First-principles data

PBEsol on r2SCAN+rVV10 geometries gives Ga/Nb-substituted BaTiO3 in the perovskite structure (1 Ti-site Ga and 1 Ti-site Nb per 8 f.u.) (minimum-energy configuration among those sampled, fully optimized, Cm symmetry, a ≤ b ≤ c in pseudocubic notation) (remark: not checked against measurements) an average BEC of Nb along a of 8.07 e, an average Born effective charge of Nb along the b axis of 8.07 e, an average c-axis Born charge of niobium of 6.63 e, an average BEC of Ga along a of 4.41 e, an average Born effective charge of Ga along the b axis of 4.41 e and an average c-axis Born charge of gallium of 4.42 e. PBEsol on r2SCAN+rVV10 geometries gives perovskite SrTiO3 with 2 Nb substituting for Ti and 1 Sr vacancy per 4 formula units (stress-free C2 cell, most stable ordering found, pseudocubic frame with a ≤ b ≤ c) (remark: not checked against measurements) an average BEC of Nb along a of 8.31 e, an average Born effective charge of Nb along the b axis of 8.04 e, an average c-axis Born charge of niobium of 7.81 e, an average BEC of O along a of -3.26 e, an average Born effective charge of O along the b axis of -3.19 e and an average c-axis Born charge of oxygen of -3.11 e.